Simulation summary

SnZnAg2 (Cmmm) by DFT-HSE06 (remark: doubtful: it relaxed to a cell whose proportions differ from the given one's by over 8%) -> average DOS within approximately ±0.2 eV of the Fermi level 0.226 states/eV per atom, average band velocity magnitude at E_F 11.84 10⁵ m/s
Ga2Hf4CN (P-3m1) by DFT-PBEsol (remark: doubtful: the average over energy may be far from the value at the Fermi level itself, and can even change the other way) -> average DOS within approximately ±0.2 eV of the Fermi level 0.332 states/eV per atom
Au3AgCu2 (P4/mmm) by r²SCAN+rVV10 -> average DOS within approximately ±0.2 eV of the Fermi level 0.267 states/eV per atom
V5Pd (P4/mmm) by DFT-PBEsol -> average DOS within approximately ±0.2 eV of the Fermi level 1.077 states/eV per atom, Hill shear modulus 41.42 GPa, Hill-averaged Young's modulus 116.3 GPa, elastic stiffness constant C11 292.1 GPa, elastic stiffness constant C12 167.9 GPa, elastic stiffness constant C13 152.1 GPa
GaAu2Y3 (P4/mmm) by DFT-HSE06 -> average DOS within approximately ±0.2 eV of the Fermi level 0.435 states/eV per atom, Hill shear modulus 39.21 GPa, Hill-averaged Young's modulus 101.0 GPa, elastic stiffness constant C11 121.0 GPa, elastic stiffness constant C12 58.29 GPa, elastic stiffness constant C13 57.98 GPa
ordered Zn0.5Cd0.5O (P4/mmm) by PBEsol+U -> average DOS within approximately ±0.2 eV of the Fermi level 0.109 states/eV per atom
Co2N (Pnnm), +5.4% shear strain between [010] and [100] by WC -> average DOS within approximately ±0.2 eV of the Fermi level 0.884 states/eV per atom
NiB4 (R-3m), +2% biaxial strain in the (0001) plane by DFT-PBEsol -> average DOS within approximately ±0.2 eV of the Fermi level 0.184 states/eV per atom, strain energy 7.393 meV atom⁻¹, half-trace of the in-plane stress tensor (compression negative) 7.998 GPa
Mg4IrNiIn2 (P-6m2) by HSE12s -> average DOS within approximately ±0.2 eV of the Fermi level 0.446 states/eV per atom
Al2ZnAgSr (Imm2) by BLYP -> average DOS within approximately ±0.2 eV of the Fermi level 0.508 states/eV per atom
PbGe5Si2 (Pmm2) by DFT-r2SCAN -> average DOS within approximately ±0.2 eV of the Fermi level 0.015 states/eV per atom
ZnCo4Hf3 (R-3m) by DFT (LDA) -> average DOS within approximately ±0.2 eV of the Fermi level 0.784 states/eV per atom, spin polarization near the Fermi level 4.33 %, maximum site-projected spin moment 0.450 Bohr magnetons
Ga2Cd3ZnSr2Si2 (C2) by DFT-HSE06 -> average DOS within approximately ±0.2 eV of the Fermi level 0.204 states/eV per atom
Al3MgBa (I-4m2) by DFT-PBEsol -> average DOS within approximately ±0.2 eV of the Fermi level 0.358 states/eV per atom, Hill shear modulus 35.72 GPa, Hill-averaged Young's modulus 86.06 GPa, elastic stiffness constant C11 82.40 GPa, elastic stiffness constant C12 27.41 GPa, elastic stiffness constant C13 32.50 GPa
Zr3HfZn4 (P4/mmm) by r²SCAN+SOC -> average DOS within approximately ±0.2 eV of the Fermi level 0.245 states/eV per atom
C49-TiSi2, -1% biaxial strain in the (100) plane by WC -> average DOS within approximately ±0.2 eV of the Fermi level 0.268 states/eV per atom
MgV4InN2 (P-6m2) by DFT-HSE06 -> average DOS within approximately ±0.2 eV of the Fermi level 0.539 states/eV per atom
Mo5Ge2Si3 (P4/mmm) by WC -> average DOS within approximately ±0.2 eV of the Fermi level 0.982 states/eV per atom
Ti2Si (I4/mcm) by DFT-HSE06 -> average DOS within approximately ±0.2 eV of the Fermi level 0.303 states/eV per atom
Hf6PtAl2 (P-62m), -3% biaxial strain in the (11-20) plane by r²SCAN+SOC -> average DOS within approximately ±0.2 eV of the Fermi level 0.727 states/eV per atom, strain energy 27.63 meV atom⁻¹, half-trace of the in-plane stress tensor (compression negative) -7.580 GPa
CoPdAgIn (Pmmm), +1.5% shear strain between [001] and [010] by v2-sregTM -> average DOS within approximately ±0.2 eV of the Fermi level 0.414 states/eV per atom, average band velocity magnitude at E_F 4.856 10⁵ m/s, spin polarization near the Fermi level -11.33 %, maximum site-projected spin moment 1.720 Bohr magnetons
MnZnSn (P4/nmm), on the lattice of MnZnGe by optB88-vdW -> average DOS within approximately ±0.2 eV of the Fermi level 0.587 states/eV per atom, spin polarization near the Fermi level -39.08 %, maximum site-projected spin moment 2.190 Bohr magnetons
BaPt3Ga2 (P6/mmm) by DFT-PBEsol (remark: doubtful) -> average DOS within approximately ±0.2 eV of the Fermi level 0.278 states/eV per atom
Bi3Ba2 (Immm), +1% biaxial strain in the (001) plane by DFT (LDA) -> average DOS within approximately ±0.2 eV of the Fermi level 0.498 states/eV per atom